DFT results

* Mg2HgO3 (C2/m, #12): LDA (remark: doubtful: it includes the strain energy of another functional's geometry) enthalpy of mixing ΔH_mix from the P3221 end members HgO and MgO 112.9 meV/atom